Computed values

GaCoF₆ in R-3, at 5 GPa; DFT (LDA); magnetization M: 0.5 μB per atom
Co₂Pt₄AuCu in P4mm; HSE12; magnetization M: 0.7 μB per atom
Ba₂CoZnO₂S₂ in P3m1, +2.4% (0001) biaxial strain; LAK; magnetization M: 0.4 μB per atom
MnPt₄Co₅ in P4/m; DFT (LDA); magnetization M: 1.1 μB per atom
FeSnPb in Ima2, (100)-layered antiferromagnetic order; DFT-HSE06; magnetization M: 0.0 μB per atom
MnFeSn in Pnma, -3.6% (001) biaxial strain; vdW-DF-cx; magnetization M: 1.6 μB per atom
BaTi₂GaO₆ in Cm; DFT-PBEsol; magnetization M: 0.1 μB per atom
Mn2V2Se3S3 in Pm; DFT-PBEsol; magnetization M: 0.6 μB per atom
CaCoNiGe₂ in I-4m2, -1% (001) biaxial strain; DFT-PBEsol; magnetization M: 0.1 μB per atom
KRuO₃ in P2₁/c, +0.5% (001) biaxial strain; optPBE-vdW; magnetization M: 0.2 μB per atom
Ba₃NiO₄ in R-3c, +1% (0001) biaxial strain; vdW-DF; magnetization M: 0.2 μB per atom
tetragonal KMnF₃ in I4/mcm, uniaxially strained by -1.5% along [001]; DFT-PBEsol (remark: not the ground state); magnetization M: 1.0 μB per atom
FePt₆Zn in P4/mmm; vdW-DF-C09; magnetization M: 0.5 μB per atom
K₂VFCl₄ in P4/mmm; OFR2; magnetization M: 0.2 μB per atom
Ni₇Co in R-3m, at the lattice parameters of Mn₇Co; HISS (remark: doubtful: the cell isn't fully relaxed); magnetization M: 1.2 μB per atom
CuGe₂O₅ in P-1; AK13; magnetization M: 0.1 μB per atom